Calculated properties

crystal  space group  functional  hydrogenic donor ionization energy E_D [meV]  effective donor Bohr radius a_D [Å]  static permittivity ε_s in the screened Coulomb potential of a point charge
Mg2Hg8SeS9  P-4, #81  r2SCAN+rVV10  3.5  119.5  17.4
CdIn2SnP4  I-4, #82  r2SCAN+rVV10  6.0  92.7  13.0
Ca2SnGeS4  P31, #144  DFT (r2SCAN)  7.4  35.7  27.2
Mg8Se2S5Cl2  Immm, #71  r2SCAN+rVV10  48.9  11.6  12.6